Calculated properties

Compound & Symmetry & Functional & Result \\
\hline
orthorhombic Ti$_{6}$CdCu$_{2}$ & No. 69 & MACE-MPA-0 (machine-learned potential) & polycrystalline shear modulus in the Voigt-Reuss-Hill approximation 40.34 GPa; polycrystalline Young's modulus (Hill) 108.7 GPa; largest normal-mode wavenumber at the simulation cell's Brillouin-zone center 268.0 cm⁻¹; VRH Poisson's ratio 0.347; polycrystalline P-wave velocity 5.376 km s⁻¹; polycrystalline transverse sound velocity 2.604 km s⁻¹ \\
Rb2ZnSiTe4 & I-42m & PET-OMAD-S (machine-learned potential) & polycrystalline shear modulus in the Voigt-Reuss-Hill approximation 11.48 GPa; polycrystalline Young's modulus (Hill) 28.75 GPa; elastic tensor component C$_{11}$ 33.23 GPa; elastic tensor component C$_{12}$ 12.16 GPa; elastic tensor component C$_{13}$ 8.00 GPa; elastic tensor component C$_{33}$ 53.52 GPa \\